optB88-vdW+U+SOC run on KRbMnF5 (Pmmm) finished: magnetization M = 0.50 μB per atom
DFT-r2SCAN run on (010)-oriented Gd2B3C2 surface (Cmmm), 13.6 Å thick film finished: magnetization M = 2.08 μB per atom